ωB97M-V//ωB97X-D3(BJ) run on gas-phase fragmentation [IrBr(CO)3]⁺ → [IrBr(CO)2]⁺ + CO (remark: not checked against measurements) finished: dissociation energy at 0 K = 1.84 eV
transition-state theory on rev-vdW-DF2//r2SCAN+rVV10 run on amorphous SiO2 surface with an OH density of 4.1 nm⁻², reaction [C2H3O2]* + Ru(dmbd)(CO)3 → [C2H3O2]Ru(dmbd)(CO)2* + CO (Ru(dmbd)(CO)3 = tricarbonyl(2,3-dimethylbutadiene)ruthenium) at a full inhibitor layer of acetic acid (bound by AcOH + OH* → C2H3O2* + H2O; 3.4 per nm²), less one molecule per cell,, supercell area 1.45 nm², p_gas = 10 Pa (remark: not checked against measurements; one patch of a glass that a learned potential made; the slab has a lower form; with estimated vibrations) finished: Arrhenius activation energy for desorption of the gaseous product at 250 °C = 0.14 eV, log10 k_des (k_des in s⁻¹) for the gaseous product at 250 °C = 11.5
ωB97M(2)//PBE0-D3(BJ) run on the gas-phase reaction PH2(NEt2) → PH3 + EtN=CHMe (remark: not checked against measurements) finished: ΔH‡_298K for a single step = 330.9 kJ mol⁻¹
rev-vdW-DF2 run on SiCl3OCH(CH3)2 adsorbed on the Si/Ti-terminated Ti5Si3(0001) surface (remark: this method missed its lab check; the program warned about an electronic state; some starts fell apart, so it may be short-lived) finished: E_ads (negative if bound) = -2.57 eV, formation energy with respect to gaseous CH4, H2O, SiH4, HCl and H2 = -3.84 eV
DD-PBE0 + transition-state theory with r2SCAN prefactors run on hydrogen-occupied oxygen vacancy (one H) in a-In-Ga-Zn-O, metal atomic ratio In:Ga:Zn = 2:1:1, mean value over the sites (remark: a learned potential made the glass; not checked against measurements) finished: order of magnitude (log10) of the per-second rate of the lowest-barrier hop from H on metal to hydroxyl at 100 °C, charge +1 = -2.9, order of magnitude (log10) of the per-second rate of the lowest-barrier hop from H on metal to hydroxyl at 250 °C, charge +1 = 1.6, order of magnitude (log10) of the per-second rate of the lowest-barrier hop from H on metal to hydroxyl at 400 °C, charge +1 = 4.2
r2SCAN+rVV10//rev-vdW-DF2 run on Al–Cp bond cleavage in CpAl(CH3CH(CH2)CH3)2* yielding Al(CH3CH(CH2)CH3)2* and surface-bound Cp on the Al/Ir termination of IrAl(110) (remark: this method puts whole depositions too far uphill) finished: reaction energy relative to isolated adsorbed species, without coadsorbate interactions = 0.18 eV
HSE06 on r2SCAN geometries run on amorphous InGaZnO4 generated with a cooling rate of 3 K/ps, Zn atom (bonded to 4 O; 3.66 Å from the defect) at interstitial H (charge +1; as a hydroxyl; nearest metals Ga at 2.3 Å, Zn at 2.4 Å, Zn at 2.5 Å, Ga at 2.6 Å and Zn at 3.2 Å) (remark: such values missed their lab check; a learned potential made the glass) finished: QCC C_Q for Zn-67 = -17.5 MHz
RPBE on rescaled rev-vdW-DF2 geometries run on N absorbed interstitially just under the (110) surface of Rh, N in its lowest-energy position at 2.15–4.3 Å depth, 1.6 atoms nm⁻² (remark: the same calculation in rev-vdW-DF2 missed its lab check on pure metals) finished: N absorption energy E_abs referenced to gas-phase NH3 − 3/2 H2 (negative values are exothermic) = 2.91 eV, energy with respect to surface-adsorbed N = 2.04 eV
r2SCAN on HSE06 geometries run on wurtzite AlN (P63mc), C on N's site next to interstitial H, charge +1, spin 1/2, about Cs symmetry, nucleus: Al with 3 N at 1.87 to 1.88 Å and 1 C at 2.00 Å, 2.0 Å from the atom with the most spin finished: e²qQ/h of ²⁷Al = 7.04 MHz, spin-up minus spin-down electron count in the atom's Voronoi cell = -0.005 electrons
optB88-vdW//rev-vdW-DF2 run on CN/t-MoSi2(112), Si-terminated surface, slab area 1.24 × 10⁻¹⁴ cm² per cell (remark: not checked against measurements; the surface itself rearranges; at best metastable in rev-vdW-DF2; lies above a mixture of thinner and denser layers in rev-vdW-DF2) finished: adsorbate formation energy, averaged over all adsorbates at 6.5/nm², with respect to CH4(g), NH3(g) and H2(g) = 2.56 eV
PBE0-D3(BJ) run on gas-phase reaction Cu(acac)(NMe3) → Cu(acac) + NMe3, acac: acetylacetonato (remark: this method missed its lab check) finished: BDE_298 = 119.2 kJ mol⁻¹, ΔS_rxn at 298 K and 1 bar = 159 J/(mol K)
r2SCAN on HSE06 geometries run on beta-silicon nitride, Si-site C adjacent to O in an interstitial position (C(Si)–O(i)), -1 charge state, S = 1/2, symmetry close to C1 (remark: this charge is never the stable one) finished: spin population summed over all C atoms = 0.00 electrons, spin population summed over all N atoms = 0.98 electrons, spin population summed over all O atoms = 0.00 electrons, spin population summed over all Si atoms = 0.02 electrons